First-principles data

| Crystal | Space group | Case | Functional | Remark | A_iso(¹⁹³Ir) [MHz] |
|---|---|---|---|---|---|
| rutile GeO2 | #136 | substitutional Ir impurity at the Ge site, charge 0, spin 1/2, about D2h symmetry, nucleus: Ir with 6 O at 1.94 to 1.97 Å, part of the defect and with the most spin | DD-PBE0 on HSE06 geometries | transition-metal guests' couplings missed their lab check; much of the isotropic part may be the PAW potential's error; the PAW potential made test molecules' isotropic parts too large; the orbital term is left out, and may be large; the isotropic part lacks core polarization | -82.3 |